formula, symmetry, case, method, remark, result
CsBa2Nb3O10, P4/mmm, "neutral O vacancy (site 4 of 4), 32-atom cell", SOGGA11, "doubtful: the moment doesn't fit the electron count, so bands are partly filled on this k-mesh", total spin moment m_s of the cell 1.362 μB; largest on-site spin moment 0.298 μB
AlSnS2, R-3m, "(11-20) surface, 8.6 Å film", r²SCAN, -, density of states N(E) averaged over approximately E_F ± 0.2 eV 0.222 states/eV per atom